First-principles data

compound, space group, system, functional, result
InGaSe2, -, "neutral V_Se (next to 3 In) in a sheet, +2% in-plane biaxial strain, 36-atom supercell", PBEsol, vertical distance between the top and bottom atoms 5.232 Å; average outward relaxation of the first-neighbor shell around the defect -0.292 Å; largest displacement magnitude among host-lattice atoms 0.348 Å
InGa2Sb3, P3m1, "(11-20) surface, 8.8 Å film", PBEsol, mean distance to the closest neighbouring atom 2.671 Å; film thickness (nucleus to nucleus) 7.659 Å; smallest interatomic separation 2.629 Å